Simulation summary

Compound & Symmetry & System & Method & Result \\
\hline
Np2Pt2In & P4/mbm & - & r2SCAN+SOC & net magnetic moment μ 1.42 Bohr magnetons per atom \\
Bi2CuO4 & I4/mmm & - & r2SCAN+SOC & DOS near E$_F$ (about ±0.2 eV) 0.125 states/eV per atom \\
Ge$_6$Sn & R-3m & - & r²SCAN & DOS near E$_F$ (about ±0.4 eV) 0.041 states/eV per atom \\
EuZn & P4/mmm & neutral europium on the zinc site, supercell of 32 atoms, under zinc-rich conditions & GGA-PBEsol & E$_f$ 1.74 eV \\
As$_2$NNi$_2$Sr$_2$ & C2/m & - & GGA-PBEsol & DOS near E$_F$ (about ±0.4 eV) 0.612 states/eV per atom \\
AcBiLi$_2$RbSb & C2/m & - & r²SCAN & formation enthalpy -0.92 eV/atom \\
Ge$_2$O$_8$TiZr & Cm & neutral titanium on the germanium site (5-fold site), 36-atom simulation cell & HSE & calculated widest gap in the density of states around E$_F$ 4.691 eV; calculated electronic gap between occupied and empty levels 4.691 eV \\
CuGa$_2$Pd$_3$ & C2/c & - & HSE & DOS near E$_F$ (about ±0.4 eV) 0.215 states/eV per atom \\
PdSn(10-10) slab & P6$_3$/mmc & thickness t = 3.5 Å & GGA-PBEsol & work function φ 4.49 eV \\
GaAlAsSb & R3m & neutral As-on-Sb antisite (next to 1 Al and 3 Ga), 32-atom cell & r²SCAN & calculated electronic gap between occupied and empty levels 0.148 eV \\
Al$_6$CoCu$_3$Ni$_2$ & Cmmm & - & GGA-PBEsol & DOS near E$_F$ (about ±0.4 eV) 0.331 states/eV per atom; electron spin polarization in an energy window around E$_F$ -2.91 %; maximum site-projected spin moment 0.213 Bohr magnetons \\
Cd5HgS3Se3 & Cm & Zn substituting for Cd (site 1 of 5), 1 in 15 & HSE & calculated widest gap in the density of states around E$_F$ 1.475 eV; calculated electronic gap between occupied and empty levels 1.475 eV \\
IrInO4 & I41md & neutral Ir-on-In antisite, 24-atom cell & SCAN & DOS near E$_F$ (about ±0.4 eV) 0.491 states/eV per atom \\
CuNiRhTa(100) slab & I-4m2 & thickness t = 3.8 Å & GGA-PBEsol & work function φ 4.94 eV \\
As$_5$ScY$_4$ & I4/m & hafnium substituting for scandium, 1-in-4 replacement & HSE & ΔE$_{sub}$ 0.64 eV \\
monoclinic P$_2$W & - & silicon substituting for phosphorus (8-fold site), 1-in-24 replacement & HSE & ΔE$_{sub}$ 0.25 eV \\
C$_2$HfN$_2$Ti$_7$ & Pmm2 & - & r²SCAN & cell length a 3.108 angstrom; lattice constant b 7.031 angstrom; unit-cell parameter c 7.185 angstrom \\
AlBInP$_3$ & Imm2 & - & r²SCAN & aggregate compressional wave velocity V$_P$ 6.828 km/s; polycrystalline shear wave velocity 3.874 km/s; Debye temperature from elastic constants 481.7 K \\
AgSb$_3$ & R-3m & - & HSE & calculated bandgap 0.00 eV \\
AsSc$_4$Te$_3$ & I4/mmm & - & GGA-PBEsol & DOS near E$_F$ (about ±0.4 eV) 0.578 states/eV per atom \\
InPt$_2$Ti$_2$ & - & thin (100)-oriented layer, ~7 Å thick, indexed on the ordered crystal's axes & HSEsol & work function φ 4.19 eV \\
BaP$_2$SrZn(100) slab & Cmc2$_1$ & thickness t = 4.2 Å & r²SCAN & nearest-neighbor distance averaged over all atoms 2.595 angstrom; slab thickness between the outermost nuclei 6.308 angstrom; separation of the closest pair of atoms 2.345 angstrom \\
BaCu$_2$P$_2$(100) slab & P4/nmm & thickness t = 8.5 Å & EV93 & work function φ 3.41 eV \\
AlCs$_2$FH$_4$ & P4/mmm & - & SevenNet-l3i5 (machine-learned potential) & bulk modulus B 14 GPa \\